Computed values

With r2SCAN+D3(BJ), we obtain for SrO2 (Cmcm) (+2.25% uniaxial strain along [001], other dimensions held) an E_strained − E_unstrained of 4.449 meV per atom and an applied uniaxial stress (σ > 0 for tension) of 3.558 GPa.